DFT results

crystal & symmetry & theory & bulk modulus B [GPa] \\
\hline
FePd$_6$In & P4/mmm, tetragonal & PET-OMat-S (machine-learned potential) & 146 \\